At the r²SCAN+rVV10 level, Sb2SeBr [R-3m] shows an E_f of -0.32 eV per atom.

At the r2SCAN level, La5Pd [No. 65] shows an E_f of -0.23 eV per atom.

At the r2SCAN level, Au5InGe [P4/mmm] shows an E_f of -0.02 eV per atom.

According to r²SCAN+U, Ba4Y2Cu5FeO14 [Cmmm] has an E_f of -2.17 eV per atom.

According to r2SCAN, KBiBeF6 [No. 11] has an E_f of -3.05 eV per atom.

According to r2SCAN, Cu5Ga [No. 189] has an E_f of -0.07 eV per atom.

At the r²SCAN+rVV10 level, CuNiMnSe3 [No. 11] shows an E_f of -0.41 eV per atom.

At the r²SCAN+U level, Cd2Cr3O8 [P-1] shows an E_f of -1.84 eV per atom.

At the r²SCAN+rVV10 level, FrCeAuSe3 [No. 63] shows an E_f of -1.40 eV per atom.

According to r²SCAN+U, Rb3SrNi2F9 [No. 164] has an E_f of -2.98 eV per atom.

According to r2SCAN, Eu2Sn3O8 [No. 12] has an E_f of -2.31 eV per atom.

According to r²SCAN+rVV10, Cs2GeTeS2 [No. 12] has an E_f of -1.04 eV per atom.

At the r²SCAN+rVV10 level, Hg2CdBr6 [No. 12] shows an E_f of -0.68 eV per atom.

At the r2SCAN level, Sc3Pt2 [R-3] shows an E_f of -1.11 eV per atom.

At the r²SCAN+rVV10 level, CsYCdI6 [P312] shows an E_f of -1.32 eV per atom.

According to r2SCAN, CeCoOSe2 [C2/m] has an E_f of -1.79 eV per atom.

According to r²SCAN+rVV10, TlGa4I5 [No. 71] has an E_f of -0.35 eV per atom.

According to r²SCAN+rVV10, Cs2CoAt4 [No. 11] has an E_f of -0.96 eV per atom.

At the r²SCAN+rVV10 level, Fr2NaAcCl6 [No. 225] shows an E_f of -2.51 eV per atom.

At the r2SCAN level, Ti2NbIn2 [No. 12] shows an E_f of -0.14 eV per atom.

According to r²SCAN+U, K2NpCl6 [C2/m] has an E_f of -2.21 eV per atom.

At the r2SCAN level, ScGa3Al2 [No. 65] shows an E_f of -0.26 eV per atom.

At the r2SCAN level, Ba3Sr3Ga4 [Amm2] shows an E_f of -0.35 eV per atom.

At the r²SCAN+rVV10 level, LiCl5 [No. 8] shows an E_f of -0.81 eV per atom.